Calculations on Ni<sub>3</sub>Ag (space group Fm-3m, No. 225) with PET-OMat-S (machine-learned potential) yield a frequency of the lowest Γ-point optical mode (negative values denote imaginary frequencies) of 165.8 cm⁻¹. With DFT (PBEsol), we obtain for cesium magnesium fluoride (space group Pm-3m, No. 221) a frequency of the lowest Γ-point optical mode (negative values denote imaginary frequencies) of 151.6 cm⁻¹, a mean clamped-ion dielectric constant of 2.492, a directionally averaged long-wavelength refractive index of 1.579 and a linear birefringence (e-ray index minus o-ray index) of 0.000. Calculations on lanthanum diiodide (space group I4/mmm, No. 139) with PBE+D3(BJ) yield a frequency of the lowest Γ-point optical mode (negative values denote imaginary frequencies) of 74.46 cm⁻¹. With DFT (PBE), we obtain for WPt (space group P4/mmm, No. 123) ([110] axis strained by -4.5%, remaining dimensions unchanged) a frequency of the lowest Γ-point optical mode (negative values denote imaginary frequencies) of 102.8 cm⁻¹. Calculations on AgLiCl<sub>2</sub> (space group R-3m, No. 166) (uniaxially strained by -1% along [0001]) with DFT (PBEsol) yield a frequency of the lowest Γ-point optical mode (negative values denote imaginary frequencies) of 87.18 cm⁻¹. Calculations on Cs<sub>2</sub>YAsSe (space group P-6m2, No. 187) with PET-OMat-S (machine-learned potential) (remark: doubtful: it relaxed to a cell whose proportions differ from the given one's by over 8%) yield a frequency of the lowest Γ-point optical mode (negative values denote imaginary frequencies) of 11.78 cm⁻¹. Calculations on K<sub>2</sub>NiO<sub>2</sub> (space group I4/mmm, No. 139) with PW91 yield a frequency of the lowest Γ-point optical mode (negative values denote imaginary frequencies) of 86.24 cm⁻¹. With MACE-MPA-0 (machine-learned potential), we obtain for HfTaNbSi<sub>6</sub> (space group P2, No. 3) a frequency of the lowest Γ-point optical mode (negative values denote imaginary frequencies) of 111.0 cm⁻¹. With DFT (PBEsol), we obtain for beta-copper(I) chloride (biaxially strained by +1.5% in the (0001) plane) (remark: doubtful) a frequency of the lowest Γ-point optical mode (negative values denote imaginary frequencies) of 23.95 cm⁻¹. Calculations on In<sub>3</sub>Ga<sub>2</sub>AsN<sub>6</sub> (space group P3m1, No. 156) with GFN1-xTB (tight binding) yield a frequency of the lowest Γ-point optical mode (negative values denote imaginary frequencies) of 37.28 cm⁻¹. With DFT (PBEsol), we obtain for ordered AlP<sub>0.5</sub>As<sub>0.5</sub> (space group Pmn2<sub>1</sub>, No. 31) a frequency of the lowest Γ-point optical mode (negative values denote imaginary frequencies) of 71.73 cm⁻¹, a mean clamped-ion dielectric constant of 8.990 and a directionally averaged long-wavelength refractive index of 2.998. Calculations on Ga<sub>2</sub>PN (space group P-4m2, No. 115) (under 2 GPa pressure) with DFT (PBEsol) yield a frequency of the lowest Γ-point optical mode (negative values denote imaginary frequencies) of 126.9 cm⁻¹. Calculations on δ-titanium hydride (space group Fm-3m, No. 225) with DFT (PBEsol) yield a frequency of the lowest Γ-point optical mode (negative values denote imaginary frequencies) of 1169 cm⁻¹. With PET-MAD-S 1.6+D3(BJ) (machine-learned potential), we obtain for antimony(III) telluride (space group R-3m, No. 166) (biaxially strained by +2% in the (0001) plane) a frequency of the lowest Γ-point optical mode (negative values denote imaginary frequencies) of 50.28 cm⁻¹. Calculations on HfTi<sub>3</sub>Si<sub>2</sub>Ge<sub>2</sub> (space group Pm, No. 6) with DFT (PBE) yield a frequency of the lowest Γ-point optical mode (negative values denote imaginary frequencies) of 111.0 cm⁻¹. With BLYP, we obtain for SrZrN<sub>2</sub> (space group R-3m, No. 166) a frequency of the lowest Γ-point optical mode (negative values denote imaginary frequencies) of -31.11 cm⁻¹. With WC, we obtain for lutetium (space group P6<sub>3</sub>/mmc, No. 194) a frequency of the lowest Γ-point optical mode (negative values denote imaginary frequencies) of 74.78 cm⁻¹. Calculations on niobium phosphide (space group I4<sub>1</sub>md, No. 109) (biaxially strained by -3% in the (001) plane) with MACE-MPA-0 (machine-learned potential) yield a frequency of the lowest Γ-point optical mode (negative values denote imaginary frequencies) of 153.2 cm⁻¹. Calculations on 2H-tungsten ditelluride with DFT-LDA yield a frequency of the lowest Γ-point optical mode (negative values denote imaginary frequencies) of 26.23 cm⁻¹. Calculations on Zn<sub>2</sub>HgSTe<sub>2</sub> (space group P3m1, No. 156) with DFT (PBEsol) yield a frequency of the lowest Γ-point optical mode (negative values denote imaginary frequencies) of 21.35 cm⁻¹. With PET-OMat-S (machine-learned potential), we obtain for L10 FeNi a frequency of the lowest Γ-point optical mode (negative values denote imaginary frequencies) of 202.9 cm⁻¹. With DFT (PBEsol), we obtain for KAg<sub>2</sub>PS<sub>4</sub> (space group I-42m, No. 121) (under 4 GPa pressure) a frequency of the lowest Γ-point optical mode (negative values denote imaginary frequencies) of 12.45 cm⁻¹. Calculations on In<sub>2</sub>GaYN<sub>4</sub> (space group Pm, No. 6) with DFT (PBEsol) yield a frequency of the lowest Γ-point optical mode (negative values denote imaginary frequencies) of 83.01 cm⁻¹. Calculations on a two-dimensional structure of Sn<sub>2</sub>CO<sub>2</sub> (+1.5% in-plane biaxial strain) with DFT (r2SCAN) yield a frequency of the lowest Γ-point optical mode (negative values denote imaginary frequencies) of 116.1 cm⁻¹.